First-principles data

r2SCAN+rVV10//rev-vdW-DF2 gives the reaction N2H4* → 2 NH2* on Ru(0001) precovered with 1.3 dmbd per nm² (1.59 nm² cell, dmbd: 2,3-dimethylbutadiene) (remark: the same calculation in rev-vdW-DF2 missed its lab check on clean surfaces' barriers; the clean surface's cell may differ in width) a coverage-induced shift of the transition-state energy from its clean-surface value, both relative to the gas phase of 0.36 eV.